When intermetallic ZrNb2 [Fmmm, orthorhombic] is calculated with HSE06 hybrid DFT, the N(E) within ~0.4 eV of E_F is 1.061 states/eV per atom and the Γ-point frequency of the computational cell's topmost phonon branch is 219.1 cm-1.
We ran HSE06 hybrid DFT on GeSi3 [R-3] (remark: doubtful) and found that its calculated band gap E_g is 0.34 eV.
When hafnium titanium antimonide (Hf2TiSb) [P4/mmm, tetragonal] is calculated with DFT (PBEsol), the formation enthalpy is -0.33 eV per atom.
We ran SOGGA on niobium vanadium ruthenium nitride (NbV2RuN4) [P3m1, trigonal] and found that its N(E) within ~0.2 eV of E_F is 0.554 states/eV per atom.
When rhombohedral tungsten disulfide ([11-20]–[0001] shear strain: +2.25%) is calculated with DFT (PBEsol), the calculated band gap E_g is 1.10 eV. Measurements on unstrained WS2 (3R, R3m) find an optical gap of 2.07 eV.
When intermetallic Sr2MgBi2 [Cmc2_1, orthorhombic] is calculated with r2SCAN meta-GGA, the wavenumber of the lowest-lying optical phonon at the Brillouin zone centre (negative if imaginary) is 46.56 cm-1, the directionally averaged lattice thermal conductivity κ_L at 300 K is 1.500 W/(m K) and the isotopically pure lattice thermal conductivity κ_pure at 300 K, averaged over x, y and z is 1.506 W/(m K).
We ran MACE-MPA-0 (machine-learned potential) on intermetallic FeRhNi4 [Amm2, orthorhombic] and found that its incompressibility is 199 GPa.
We ran r2SCAN+rVV10 on Au3VSe4 [P-43m] (+1.5% biaxial strain in the (110) plane, other dimensions held) and found that its strain energy E_s is 2.907 meV atom⁻¹ and its mean in-plane normal stress in the tension-positive convention is 1.145 GPa.
When potassium lithium cadmium selenide (KLiCdSe2) [I-4m2, tetragonal] is calculated with MVS, the calculated band gap E_g is 2.72 eV.
When InGaAlP3 [C2221] is calculated with GW (G0W0 from r2SCAN), the calculated band gap E_g is 2.21 eV.
We ran PET-MAD-S 1.6 (machine-learned potential) on K2CdSnS4 [I-42m] (+1.5% biaxial strain in the (110) plane, other dimensions held) and found that its strain energy E_s is 2.574 meV atom⁻¹ and its mean in-plane normal stress in the tension-positive convention is 1.051 GPa.
We ran DFT-LDA on intermetallic Zr2TiCo6Sn3 [Immm, orthorhombic] (remark: doubtful: it includes the strain energy of another functional's geometry) and found that its energy of mixing ΔE_mix (reference states: ZrCo2Sn and TiCo2Sn, both in space group Fm-3m) is 8.881 meV atom⁻¹.
When cubic BAs [F-43m] (+1.6% uniaxial strain along [110], other dimensions held) is calculated with mBEEF, the strain energy E_s is 3.539 meV atom⁻¹ and the tension-positive uniaxial stress is 5.272 GPa.
We ran DFT (PBEsol) on CdNa2STe [P3m1, trigonal] ([1-100]–[0001] shear strain: +2.25%) and found that its strain energy E_s is 0.591 meV atom⁻¹ and its shearing stress is 0.329 GPa.
When RhLaAsO [P4/nmm, tetragonal] is calculated with MACE-MPA-0 (machine-learned potential), the incompressibility is 97 GPa.
We ran rev-vdW-DF2 on lanthanum lutetium sulfide (LaLuS2) [P4/mmm, tetragonal] and found that its N(E) within ~0.2 eV of E_F is 0.537 states/eV per atom and its ⟨v_F⟩ is 6.751 10⁵ m/s.
When molybdenum iodide (MoI6) [R-3, rhombohedral] (at 8 gigapascals) is calculated with r2SCAN+rVV10, the N(E) within ~0.2 eV of E_F is 0.511 states/eV per atom.
We ran RPA@r2SCAN on intermetallic Ta2Al [I4/mmm, tetragonal] and found that its formation enthalpy is -0.13 eV per atom. Experiment gives Ta2Al (P42/mnm) a formation enthalpy of -34.2 kJ/mol, or -0.118 eV/atom (298 K, Knudsen effusion mass spectrometry).
We ran r2SCAN meta-GGA on GaAlPN [P3m1] and found that its wavenumber of the lowest-lying optical phonon at the Brillouin zone centre (negative if imaginary) is 118.6 cm-1.
When intermetallic SrIn2 [P4/nmm, tetragonal] is calculated with DFT (PBEsol), the room-temperature resistivity is 31.8 μΩ-cm.
We ran DFT (PBEsol) on intermetallic LaRh2Li4 [I4/mmm, tetragonal] and found that its formation enthalpy is -0.03 eV per atom.
We ran r2SCAN meta-GGA on HfMoNi2Ge4 [P4mm] and found that its formation enthalpy is -0.30 eV per atom.
We ran MVS on Al3PAs2 [Imm2, orthorhombic] and found that its calculated direct gap E_g,dir is 2.256 eV.
When Cs4CuAu2Ag [Pmm2] is calculated with r2SCAN meta-GGA, the N(E) within ~0.4 eV of E_F is 0.239 states/eV per atom, the Γ-point frequency of the computational cell's topmost phonon branch is 188.2 cm-1 and the energy of mixing ΔE_mix (reference states: Cs4Au3Ag and Cs4Cu3Ag, both in space group Pmm2) is -10.70 meV atom⁻¹.